Simulation summary

With r2SCAN, we obtain for AgCNH$_{2}$S$_{2}$ (I$\bar{4}$2d) a N NQCC (absolute value) of 2.74 MHz, a frequency of the uppermost N NQR line of 2.35 MHz, an electric field gradient V$_{zz}$ at H of 3.26 ×10²¹ V/m², a (V$_{xx}$ − V$_{yy}$)/V$_{zz}$ at the H site of 0.16, a H NQCC (absolute value) of 0.225 MHz and a frequency of the uppermost H NQR line of 0.178 MHz. With r2SCAN, we obtain for the potassium lithium hafnium sulfide K$_{2}$Li$_{2}$HfS$_{4}$ (C2/m) a Li NQCC (absolute value) of 0.034 MHz, a frequency of the uppermost Li NQR line of 0.019 MHz, an electric field gradient V$_{zz}$ at Hf of -11.5 ×10²¹ V/m², a (V$_{xx}$ − V$_{yy}$)/V$_{zz}$ at the Hf site of 0.61, a Hf NQCC (absolute value) of 937 MHz and a frequency of the uppermost Hf NQR line of 193 MHz. With r2SCAN+U, we obtain for BaSrY4Cu2O10 (Pmc21) a Sr NQCC (absolute value) of 48.7 MHz and a frequency of the uppermost Sr NQR line of 7.87 MHz. With r2SCAN+rVV10, we obtain for tetragonal SrCa₂AgN (strontium calcium silver nitride) (P4/mmm) a Ca NQCC (absolute value) of 10.6 MHz, a frequency of the uppermost Ca NQR line of 2.26 MHz, an electric field gradient V$_{zz}$ at Ag of -5.02 ×10²¹ V/m², a (V$_{xx}$ − V$_{yy}$)/V$_{zz}$ at the Ag site of 0.00, an electric field gradient V$_{zz}$ at N of 0.27 ×10²¹ V/m² and a (V$_{xx}$ − V$_{yy}$)/V$_{zz}$ at the N site of 0.00.